Simulation summary

crystal & space group & case & theory & result & observed \\
\hline
Sn2TiS2Se4 & No. 156 & - & PET-OMat-S+D3(BJ) (machine-learned potential) & ΔEf -0.65 eV/atom & - \\
ZnSiCS & No. 160 & 2D sheet, 3-layer stack & PBE+D3(BJ) & mean density of states in a window of roughly ±0.2 eV centred on EF 0.225 states/eV per atom & - \\
Mo2WTa & No. 225 & - & GGA-PBEsol & mean density of states in a window of roughly ±0.4 eV centred on EF 0.493 states/eV per atom & - \\
Pd3Pt3SiGe2 & No. 174 & - & GGA-PBE & mean density of states in a window of roughly ±0.4 eV centred on EF 0.205 states/eV per atom & - \\
1T-HfSe2 & P-3m1 & sheet, 5 layers & HSE06@PBE & E_vac − E_VBM 5.88 eV & - \\
zinc-blende AlAs & F-43m & (110) surface, 16.2 Å film & GGA-PBE & E_vac − E_VBM 5.32 eV & AlAs (F-43m): ionisation energy 6 eV \\
VHfTe4 & No. 10 & 2D sheet, 2-layer stack & vdW-DF-cx & net magnetization 0.23 μB per atom & - \\
Cd5S3Se2 & I-4m2 & (100) surface, 8.4 Å film & GGA-PBEsol & E_surf 0.38 J m⁻² & - \\
HgGeCl6 & - & 2D sheet & PBE+D3 & E_vac − E_VBM 7.45 eV & - \\
simple cubic Ge & No. 221 & - & GGA-PBE & computed Eg 0.00 eV & - \\
B3 AlP & - & (1 1 0) slab, 11.6 Å thin film & r²SCAN0 & computed Eg 2.81 eV & bulk AlP (F-43m): band gap 2.45 eV (300 K) \\
rutile-type RuO2 & - & neutral Vac_O center, supercell of 24 atoms & GGA-PBE & mean density of states in a window of roughly ±0.4 eV centred on EF 0.698 states/eV per atom & - \\